Q: What does DFT-PBEsol give for K6BiSbO8 (P2)?
A: The theoretical density is 4.304 g/cm3, the average nearest-neighbor distance is 2.256 Å, the a-axis length is 5.835 Å, the unit-cell parameter b is 7.381 Å, the lattice parameter c is 6.561 Å and the conventional-cell β is 108.8 °.